First-principles data

compound	space group	case	measured	functional	remark	net moment [μB/atom]
FeRh4AuGa2	P4/mmm	+3% (001) biaxial strain	-	GGA-PBEsol	-	0.57
HfNb2TiO8	P2/m	-	-	LDA	-	0.08
Rb2PuO2Cl4	C2/m	-	-	mBEEF	-	0.22
Cu5CoAl4	P4/mmm	-	-	GGA-PBEsol	-	0.11
Ca2MnBiO6	C2/m	-2.4% uniaxial strain along [010], other dimensions held	-	GGA-PBEsol	-	0.27
Co2Ni2Cu3	Imm2	-1.5% strain along the [001] axis, no transverse cell relaxation	-	GGA-PBEsol	-	0.60
NbTa3Co7Cu	P3m1	-	-	GGA-PBEsol	-	0.19
Mn2Ni4PtPd	Pmmm	-	-	GGA-PBEsol	-	1.17
Ba4MnCuSi6	Fmm2	-	-	HSE	not the ground state	0.36
Ru6CoNi3	P4mm	-	-	SOGGA	-	0.12
ZrMn2Zn3	P4/mmm	-	-	GGA-PBEsol	not the ground state	1.00
CrTe	I-4m2	-	CrTe (hexagonal pyrrhotite structure, P63/mmc): saturation moment per atom = 1.2 μB (0 K)	AM05+SOC	not the ground state	0.00
Ag2CoSnS4	I-4	-1% biaxial strain in the (001) plane	-	AK13	-	0.00
Fe2Pd5Ni3	C2/m	-	-	MVS	-	1.02
Ni6RhCo	P4/mmm	-	-	r²SCAN	-	0.92
Ni7Al	I4/mmm	-	-	GGA-PBEsol	-	0.32
L10 MnNi	P4/mmm	-	-	AM05	-	0.00
Sr3LaTa2Fe2O12	P1	spin-polarized, FM	-	r²SCAN	-	0.45
WFeNi6	P4/mmm	pressure: 10 GPa	-	SCAN+rVV10	-	0.66
MnAl2SnO6	R3	-	-	HISS	-	0.50
URu2Si2	I4/mmm	-	-	LDA+U	not the ground state	0.24
Ni2MnGa	I4/mmm	-	Ni2MnGa (Fm-3m): saturation moment per atom = 1.05 μB	GGA-PBEsol	-	1.00
Cs2NaVClF5	I4mm	collinear AFM, moments changing sign from one (101) plane to the next	-	GGA-PBEsol	-	0.00
MnMo7	P4/mmm	-	-	r²SCAN	-	0.29
AuNi2VS4	P-42m	-	-	HSE	-	0.25
RuCo6Ag3	P3m1	ε_[1-100] = +3.6%, uniaxial	-	TM	-	0.97
Co4Ni	Immm	-0.8% biaxial strain in the (100) plane	-	r²SCAN	-	1.59
VHfTaO6	P4_2nm	-	-	GGA-PBEsol	-	0.22
Zr4Cr3C2N5	R3m	-	-	rMS-RPBEl	-	0.53
Fe5PtPdNi3	P4mm	-	-	N12	-	1.56
VPd6Au2	C2/m	-	-	GGA-PBEsol	-	0.09
MnNi6Cd	P-6m2	-	-	r²SCAN	-	0.90